Calculated properties

| Compound | Symmetry | Theory | Energy relative to the composition-weighted average of SrAgCuGe2 and EuAgCuGe2 in their I-4m2 forms [meV per atom] | VRH Poisson's ratio | Longitudinal sound velocity vl (polycrystalline) [km s⁻¹] | Polycrystalline transverse sound velocity [km s⁻¹] | θD from elastic constants [K] |
|---|---|---|---|---|---|---|---|
| SrEuAg2Cu2Ge4 | C222 | DFT (PBEsol) | 2.441 | 0.282 | 4.248 | 2.340 | 290.8 |